First-principles data

1. rock-salt PbTe (Fm-3m, #225), -2.4% uniaxial strain along [001]: GGA-PBE lowest optical-branch frequency at the BZ center (negative for an imaginary mode) 28.69 cm⁻¹
2. BaCd2PAs (P4mm, #99): r2SCAN meta-GGA m_e* 0.24 m_0
3. CuBiSbCl (P3m1, #156): DFT-LDA lowest optical-branch frequency at the BZ center (negative for an imaginary mode) 26.58 cm⁻¹
4. In4BP5 (Cm, #8), -2% biaxial strain in the (001) plane: GGA-PBE average volume per atom 22.3 A^3/atom
5. CoSi (Fm-3m, #225): WC mean density of states in a window of roughly ±0.2 eV centred on E_F 0.761 states/eV per atom, avg. Fermi velocity v_F 4.250 10⁵ m/s
6. Mg2SSe (P-4m2, #115): HSE06 hybrid DFT theoretical E_gap 3.74 eV
7. hcp Pt (P63/mmc), +4.5% biaxial strain in the (0001) plane, other dimensions held: MACE-MPA-0 (machine-learned potential) E_strained − E_unstrained 86.98 meV atom⁻¹, direction-averaged in-plane stress σ_ip (positive for tension) 17.22 GPa
8. GeSi3C3Sn (P3m1, #156): LAK (remark: doubtful: it includes the strain energy of another functional's geometry) ΔH_f 0.30 eV atom⁻¹
9. SrFeCrF7 (C2/c, #15): r2SCAN meta-GGA magnetic moment 0.00 μB per atom
10. Ti2SiGe (Pmmm, #47): GGA-PBE unit-cell edge length a 3.667 angstrom, cell parameter along the b axis 3.793 angstrom, c-axis length 4.444 angstrom, density ρ 5.278 g/cm3, mean nearest-neighbour distance 2.638 angstrom, shortest Si–neighbor distance in the first coordination shell 2.638 angstrom
11. Cu6AlSn (Pmm2, #25): vdW-DF-cx mean density of states in a window of roughly ±0.2 eV centred on E_F 0.281 states/eV per atom
12. Hf2ZrTiO8 (P-42m, #111), -0.75% uniaxial strain along [100]: PET-OMAD-S (machine-learned potential) average volume per atom 10.6 A^3/atom
13. Zr4Se3Te5 (Pm), on the lattice of Mo4Se3Te5: GGA-PBE (remark: doubtful) mean density of states in a window of roughly ±0.4 eV centred on E_F 0.808 states/eV per atom
14. CsTlClF2 (Imm2, #44): PET-MAD-S 1.6 (machine-learned potential) average volume per atom 26.0 A^3/atom
15. Na6CTe (P-6m2, #187): GGA-PBEsol ΔH_f 0.21 eV atom⁻¹
16. RbKMg2F6 (P4/mmm), -2.4% biaxial strain in the (001) plane: GGA-PBEsol strain component in the direction normal to (001) 1.664 %
17. CrGaS2Cl2, ultrathin sheet, on the lattice of CrGaS2Br2: PBEsol+U (remark: doubtful) IP 6.62 eV
18. W4NS (I-4m2, #119): GGA-PBE density ρ 15.47 g/cm3, mean nearest-neighbour distance 2.226 angstrom, unit-cell edge length a 4.588 angstrom, c-axis length 7.971 angstrom, avg. NN distance at the N site (6 neighbors) 2.260 angstrom
19. O3-NaRuO2, -4.5% uniaxial strain along [0001], other dimensions held: PET-OMat-S+D3(BJ) (machine-learned potential) (remark: without LO-TO splitting) highest optical phonon frequency at Γ 511 cm⁻¹
20. Ga4B3P7 (Cm), +3% uniaxial strain along [001], other dimensions held: HSE06@PBE theoretical E_gap 1.37 eV
21. Al3PAs2 (P3m1, #156): GGA-PBEsol ΔH_f -0.47 eV atom⁻¹
22. Co2Pt2GaGe (P-6m2, #187), on the lattice of Co2Pt2SiGe: GGA-PBEsol mean nearest-neighbour distance 2.466 angstrom, avg. NN distance at the Ga site (11 neighbors) 2.616 angstrom
23. Li2PbAl (P4/mmm, #123): PET-OMAD-S (machine-learned potential) average volume per atom 18.4 A^3/atom
24. Al3BN4 (P-43m), +3.6% biaxial strain in the (001) plane: r2SCAN meta-GGA m_e* 0.49 m_0